Computed values

- LuFCl2 in C2/c: DFT-PBEsol average volume per atom 19.1 Å3/atom
- Sc6Au4AlIn in I4/mmm: DFT-PBEsol softest optical mode frequency at q = 0 (negative if unstable) 17.78 cm-1
- CsGeSbI6 in P312: LAK theoretical lowest direct bandgap 2.678 eV
- Mg2AuGaSe4 in I-42m, pressure: 6 GPa: PET-OMat-S+D3(BJ) (machine-learned potential) softest optical mode frequency at q = 0 (negative if unstable) -36.10 cm-1